Computed values

r2SCAN with hybrid band edges gives a-Ca0.9Si0.1O1.1/GaN (remark: a learned potential made the glass) a valence-band offset ΔEv (hole barrier) of 0.639 eV. r2SCAN+rVV10 with HSE06 band edges gives a tetragonal Ta2Si(112)/rhombohedral Ga2O3(0001) stack (remark: this method failed a lab check: a barrier's change between two metals on one substrate) an electron Schottky barrier of 0.40 eV and a hole Schottky barrier of 4.23 eV. DFT (r2SCAN) gives Mg on amorphous HfSiO4 (remark: a learned potential made the glass; this method failed a lab check: effective work function on HfO₂) an effective work function (EWF) of 3.624 eV. r2SCAN+rVV10 with HSE06 band edges predicts that a cubic TiIr3(110)/trigonal Ge2Sb2Te5(0001) stack (remark: this method failed a lab check: a barrier's change between two metals on one substrate) has an electron Schottky barrier of -0.11 eV and a hole Schottky barrier of 0.44 eV. r2SCAN+rVV10 gives Pbcn W2C(111) on P41212 SiO2(001) a shortest interatomic distance across the interface of 1.92 Å. DFT (r2SCAN) gives GaN(10-10) contacted by CuS2 a specific interfacial energy of 0.85 J/m^2. r2SCAN+rVV10 predicts that cubic ErSb(100) on top of orthorhombic Ag3Sn(001) has a work of separation W_sep of 1.05 J/m^2, a shortest interatomic distance across the interface of 2.95 Å and a contact potential difference Φ(ErSb) − Φ(Ag3Sn) of -0.29 eV. hybrid DFT (HSE06) predicts that C in place of Ge at the interface of TiGe2(010) on Ge(001) (1.24×10¹⁴ per cm²) (remark: another sort of site lies lower; the contact is strongly strained; an idealized interface; the same calculation in r2SCAN failed its lab check) has a segregation energy relative to bulk germanium of -1.92 eV, an impurity segregation energy (interface minus bulk TiGe2) of -2.98 eV and a ΔE for impurity transfer (bulk Ge → bulk TiGe2) of 1.06 eV. DFT (r2SCAN) predicts that NiSi0.5Ge0.5(10-1)/Si0.5Ge0.5(111) interface with Sn substituted for Ge or Si (1.88 x 10^14 cm^-2) (remark: an idealized interface; this method failed its lab check) has an energy at the Ge site in bulk Si0.5Ge0.5 relative to the main interface site of 0.48 eV, an energy at the Si site in bulk Si0.5Ge0.5 relative to the main interface site of 0.46 eV, an energy change on moving the dopant from the main interface site to the Si site in the sixth atomic layer on the Si0.5Ge0.5 side of 0.47 eV, an E_rel (replacing Ge, Si0.5Ge0.5 atomic layer 3, ref. main interface site) of 0.34 eV, a total energy with the impurity replacing Si in the first atomic layer of Si0.5Ge0.5 minus that with it at the main interface site of 0.22 eV and a total energy with the impurity replacing Si in the first atomic layer of NiSi0.5Ge0.5 minus that with it at the main interface site of 0.00 eV. r2SCAN+rVV10 gives monoclinic PbTi3O7(101) on top of hexagonal LaBr3(10-10) a work of separation W_sep of 0.48 J/m^2, a shortest interatomic distance across the interface of 2.29 Å and an interface dipole Δ of -0.94 eV. r2SCAN+rVV10 predicts that NaCl-type ErAs(100) on top of cubic AlAs(100) (remark: this method failed a lab check: work of separation) has a work of separation W_sep of 1.36 J/m^2. r2SCAN+rVV10 predicts that trigonal Mg(OH)2(0001) on top of bcc Mo(110) (remark: an idealized interface; this method failed its lab check) has a relaxed-ion interfacial 1/C of -15.3 m²/F and an interface contribution to EOT (relaxed ions) of -5.3 Å.